Computed values

LAK on r2SCAN geometries gives an In atom (bonded to 6 O at 2.14 to 2.32 Å) in amorphous In-Ga-Zn oxide (In:Ga:Zn = 2:1:3) (defect-free, quenched sample 1) (remark: such values missed their lab check, which had only other elements; a learned potential made the glass) an indium-115 quadrupolar coupling C_Q of -156 MHz.
r²SCAN gives an In atom (bonded to 5 O; 3.04 Å from the defect) at an O vacancy (charge 0; the missing O was bonded to 2 In and 1 Ga; nearest metals Ga at 1.7 Å, In at 2.0 Å, In at 2.5 Å, Zn at 2.9 Å and In at 3.0 Å) in a-InGaZnO4 (cooling rate 270 K/ps) (remark: such values missed their lab check, which had only other elements; a learned potential made the glass; the sign means little, as η is near 1) an indium-115 quadrupolar coupling C_Q of -364 MHz and an EFG asymmetry parameter η of 1.
LAK on r2SCAN geometries predicts that an In atom (with a share of the trapped electrons; neighbours O at 2.16, 2.23 and 2.25 Å; nearest metal Zn at 2.83 Å; 2.78 Å from the defect) at interstitial H (charge -1; as a hydroxyl; nearest metals Zn at 2.4 Å, Ga at 2.5 Å, Zn at 2.6 Å, In at 2.8 Å and In at 3.0 Å) in amorphous In-Ga-Zn oxide (In:Ga:Zn = 5:1:6) (remark: such values missed their lab check, which had only other elements; a learned potential made the glass; it may ionize in a larger cell; metals trap two of the electrons, and in HSE06 such forms are almost never as stable as charge +1) has an indium-115 quadrupolar coupling C_Q of -275 MHz and an EFG asymmetry parameter η of 0.71.
r²SCAN predicts that an In atom (neighbours O at 2.07, 2.08, 2.19, 2.20 and 2.24 Å; nearest metal Ga at 3.28 Å; 2.59 Å from the defect) at an O vacancy (charge +2; the missing O was bonded to 2 In and 1 Ga; nearest metals Ga at 1.8 Å, In at 2.5 Å, In at 2.6 Å, In at 2.9 Å and In at 3.4 Å) in In-Ga-O in the amorphous phase (In:Ga at. ratio 2:1) (remark: such values missed their lab check, which had only other elements; a learned potential made the glass; includes a lasting rearrangement of the glass) has an indium-115 quadrupolar coupling C_Q of 213 MHz and an EFG asymmetry parameter η of 0.80.
r2SCAN with semicore states predicts that an In atom (bonded to 6 O at 2.07 to 2.48 Å) in amorphous In-Ga-Zn oxide (In:Ga:Zn = 2:2:1) (defect-free, quenched sample 3) (remark: such values missed their lab check, which had only other elements; a learned potential made the glass) has an indium-115 quadrupolar coupling C_Q of -288 MHz.
LAK on r2SCAN geometries gives an In atom (bonded to 5 O; 3.90 Å from the defect) at interstitial H (charge -1; as H on metal; nearest metals In at 1.8 Å, Ga at 1.9 Å, In at 2.8 Å, In at 3.0 Å and In at 3.2 Å) in amorphous In-Ga-Zn oxide (In:Ga:Zn = 3:1:1) (remark: such values missed their lab check, which had only other elements; a learned potential made the glass; usually not the lowest form at this charge; the sign means little, as η is near 1) an indium-115 quadrupolar coupling C_Q of -190 MHz.
HSE06 on r2SCAN geometries gives an In atom (bonded to 5 O; to 6 O without the defect; 2.29 Å from the defect) at an O vacancy (charge +2; the missing O was bonded to 4 In; nearest metals In at 2.0 Å, In at 2.3 Å, In at 2.4 Å, In at 2.4 Å and Ga at 3.3 Å) in a-InGaZnO (In:Ga:Zn = 3:1:2) (remark: such values missed their lab check, which had only other elements; a learned potential made the glass; includes a lasting rearrangement of the glass) an indium-115 quadrupolar coupling C_Q of 200 MHz.
HSE06 on r2SCAN geometries gives an In atom (bonded to 5 O; 3.73 Å from the defect) at an O vacancy holding one H (charge +1; as H on metal; the missing O was bonded to 1 In and 2 Zn; nearest metals In at 1.8 Å, Zn at 2.1 Å, Zn at 2.7 Å, In at 3.6 Å and In at 3.6 Å) in In-Zn-O in the amorphous phase (In:Zn at. ratio 5:1) (remark: such values missed their lab check, which had only other elements; a learned potential made the glass) an indium-115 quadrupolar coupling C_Q of 241 MHz.